formula  system  theory  remark  result
amorphous SiO2 with 4.1 OH per 100 Å² of surface  reaction [C4H12NSi]* + Mo(cht)(CO)3 → [C4H12NSi]Mo(cht)(CO)2* + CO (Mo(cht)(CO)3 = tricarbonyl(cycloheptatriene)molybdenum) at a full inhibitor layer of bis(dimethylamino)dimethylsilane (bound by SiMe2(NMe2)2 + H* → SiC4H12N* + C2H7N; 2.1 per nm²), cell footprint 1.45 nm², gas pressure set to 10 Pa  transition-state theory on rev-vdW-DF2//r²SCAN+rVV10  not checked against measurements; from a constrained structure, not a true saddle; one patch of a glass that a learned potential made; the reference layer relaxed to a lower form; the slab has a lower form; with estimated vibrations  Arrhenius activation energy of the reaction from the adsorbed state (250 °C) 1.54 eV; log10 of the rate constant of the reaction from the adsorbed state in s⁻¹ (250 °C) -2.3; log10 of the reverse rate constant in s⁻¹ (250 °C) 10.1; log10 of the reaction probability per collision (250 °C) -13.8
bare Ru(0001)  reaction Hf(NEtMe)4 → C12H31HfN4* + H* (by C-H scission; Hf(NEtMe)4 = tetrakis(ethylmethylamido)hafnium), 1.01 nm² cell, gas at 10 Pa  transition-state theory on optB88-vdW//r²SCAN+rVV10  r2SCAN+rVV10 missed its lab check on sticking probabilities; crowded by its periodic images  Arrhenius activation energy of the reaction from the adsorbed state (250 °C) 0.36 eV; log10 of the rate constant of the reaction from the adsorbed state in s⁻¹ (250 °C) 9.6; log10 of the reverse rate constant in s⁻¹ (250 °C) 4.8; log10 of the reaction probability per collision (250 °C) 0.0
non-crystalline Si3N4 with 4.3 surface NH2 and 4.3 surface NH per square nanometer  reaction [C6H4N3]* + MoO2Cl2 → Cl* + [C6H4N3]MoO2Cl at a full inhibitor layer of benzotriazole (bound by benzotriazole + NH2* → C6H4N3* + NH3; 3.4 per nm²), cell footprint 1.16 nm², gas pressure set to 10 Pa  transition-state theory on optB88-vdW//r²SCAN+rVV10  not checked against measurements; an unconfirmed saddle; its edge-sharing tetrahedra may be unusually reactive; one patch of a glass that a learned potential made; the slab has a lower form; with estimated vibrations  Arrhenius activation energy of the reaction from the adsorbed state (400 °C) 1.53 eV; log10 of the rate constant of the reaction from the adsorbed state in s⁻¹ (400 °C) 1.8; log10 of the reverse rate constant in s⁻¹ (400 °C) 9.7; log10 of the reaction probability per collision (400 °C) -9.4
clean Cu(111) surface  reaction [C6H12S]H* + RuO4 → [C6H12S]ORuO2(OH)* at a full inhibitor layer of hexanethiol (bound by HexSH → C6H13S* + ½ H2; 6.1 per nm²), cell footprint 1.48 nm², gas pressure set to 10 Pa  transition-state theory on optB88-vdW//r²SCAN+rVV10  not checked against measurements; from a constrained structure, not a true saddle; the top may be a constrained point on the way into the layer; with estimated vibrations  Arrhenius activation energy of the reaction from the adsorbed state (250 °C) 1.82 eV; log10 of the rate constant of the reaction from the adsorbed state in s⁻¹ (250 °C) -5.4; log10 of the reaction probability per collision (250 °C) -14.4
clean W(110) surface  reaction Mo(NMe2)4 → C8H23MoN4* + H* (by C-H scission; Mo(NMe2)4 = tetrakis(dimethylamido)molybdenum) at a full inhibitor layer of aniline (bound by aniline → C6H6N* + ½ H2; 2.0 per nm²), cell footprint 1.48 nm², gas pressure set to 10 Pa  transition-state theory on r²SCAN+rVV10  not checked against measurements; an unconfirmed saddle; with estimated vibrations  Arrhenius activation energy of the reaction from the adsorbed state (250 °C) 0.46 eV; log10 of the prefactor of the reaction from the adsorbed state in s⁻¹ (250 °C) 8.6; log10 of the rate constant of the reaction from the adsorbed state in s⁻¹ (250 °C) 4.2; log10 of the reverse rate constant in s⁻¹ (250 °C) 3.2; log10 of the reaction probability per collision (250 °C) -6.4
amorphous HfO2 with 6.7 OH per 100 Å² of surface  reaction O-[C6H11]* + Hf(NMe2)4 → O-Hf(NMe2)3* + [C6H11]NMe2 (Hf(NMe2)4 = tetrakis(dimethylamido)hafnium) at a full inhibitor layer of 3-hexyne (bound by hexyne + H* → C6H11*; 2.5 per nm²), cell footprint 1.19 nm², gas pressure set to 10 Pa  transition-state theory on rev-vdW-DF2//r²SCAN+rVV10  not checked against measurements; an unconfirmed saddle; one patch of a glass that a learned potential made; with estimated vibrations  Arrhenius activation energy of the reaction from the adsorbed state (250 °C) 1.54 eV; log10 of the rate constant of the reaction from the adsorbed state in s⁻¹ (250 °C) -5.8; log10 of the reverse rate constant in s⁻¹ (250 °C) 0.5; log10 of the reaction probability per collision (250 °C) -19.6
amorphous Al2O3 with 7.2 OH per nm²  reaction O-H* + MoF6 → O-MoF5* + HF at a full inhibitor layer of acetic acid (bound by AcOH + OH* → C2H3O2* + H2O; 5.4 per nm²), less one molecule per cell,, 1.11 nm² cell, gas at 10 Pa  transition-state theory on rev-vdW-DF2//r²SCAN+rVV10  not checked against measurements; one patch of a glass that a learned potential made; the reference layer relaxed to a lower form; the slab has a lower form; with estimated vibrations  Arrhenius activation energy of the reaction from the adsorbed state (400 °C) 1.70 eV; log10 of the rate constant of the reaction from the adsorbed state in s⁻¹ (400 °C) -2.4; log10 of the reverse rate constant in s⁻¹ (400 °C) 2.6; log10 of the reaction probability per collision (400 °C) -16.1
clean Mo(110) surface  reaction GaMe3 → GaMe2* + Me* (GaMe3 = trimethylgallium) at a full inhibitor layer of butanethiol (bound by BuSH → C4H9S* + ½ H2; 5.9 per nm²), less one molecule per cell,, cell footprint 1.54 nm², gas pressure set to 10 Pa  transition-state theory on r²SCAN+rVV10  not checked against measurements; from a constrained structure, not a true saddle; the top may be a constrained point on the way into the layer; with estimated vibrations  Arrhenius activation energy of the reaction from the adsorbed state (250 °C) 0.75 eV; log10 of the prefactor of the reaction from the adsorbed state in s⁻¹ (250 °C) 12.1; log10 of the rate constant of the reaction from the adsorbed state in s⁻¹ (250 °C) 4.9; log10 of the reverse rate constant in s⁻¹ (250 °C) 2.9; log10 of the forward rate per site in s⁻¹, ignoring the reverse reaction (250 °C) -4.4
clean Si(100)-p(2×2) with buckled dimers  reaction GeH4 → GeH3* + H*, cell footprint 1.18 nm², gas pressure set to 10 Pa  transition-state theory on r²SCAN+rVV10  this method missed its lab check on sticking probabilities; a lower path may exist  Arrhenius activation energy of the reaction from the adsorbed state (250 °C) 0.33 eV; log10 of the prefactor of the reaction from the adsorbed state in s⁻¹ (250 °C) 12.3; log10 of the rate constant of the reaction from the adsorbed state in s⁻¹ (250 °C) 9.2; log10 of the reverse rate constant in s⁻¹ (250 °C) -8.5; log10 of the reaction probability per collision (250 °C) -1.9
clean Ge(100)-p(2×2) with buckled dimers  reaction SiCl4 → SiCl3* + Cl*, cell footprint 1.28 nm², gas pressure set to 10 Pa  transition-state theory on r²SCAN+rVV10  this method missed its lab check on sticking probabilities; a lower path may exist; with estimated vibrations  Arrhenius activation energy of the reaction from the adsorbed state (250 °C) 0.48 eV; log10 of the prefactor of the reaction from the adsorbed state in s⁻¹ (250 °C) 13.0; log10 of the rate constant of the reaction from the adsorbed state in s⁻¹ (250 °C) 8.4; log10 of the reverse rate constant in s⁻¹ (250 °C) -3.7; log10 of the forward rate per site in s⁻¹, ignoring the reverse reaction (250 °C) 0.2
bare TiN(100)  reaction Ru(C6H6)(chd) → Ru(chd)* + C6H6* (Ru(C6H6)(chd) = (benzene)(1,3-cyclohexadiene)ruthenium) at a full inhibitor layer of bis(dimethylamino)dimethylsilane (bound by SiMe2(NMe2)2 → SiC4H12N* + C2H6N*; 1.1 per nm²), less one molecule per cell,, 1.78 nm² cell, gas at 10 Pa  transition-state theory on optB88-vdW//r²SCAN+rVV10  not checked against measurements; from a constrained structure, not a true saddle; with estimated vibrations  Arrhenius activation energy of the reaction from the adsorbed state (250 °C) 0.44 eV; log10 of the rate constant of the reaction from the adsorbed state in s⁻¹ (250 °C) 8.8; log10 of the reverse rate constant in s⁻¹ (250 °C) -2.5; log10 of the reaction probability per collision (250 °C) -0.4